rhombohedral scandium(III) selenite in R3m | r2SCAN+rVV10 | total magnetic moment per atom 0.0 Bohr magnetons per atom
Na2AgSiO4 in C2/c | hybrid DFT (HSE06) | theoretical band-gap energy 1.9 eV